Calculated properties

r²SCAN gives the (10-2) facet of calcium titanium fluoride (CaTi2F10) (C2) (top layer F, then F and CaTi2F6, from the bulk band edges) an electron affinity of 5.25 eV.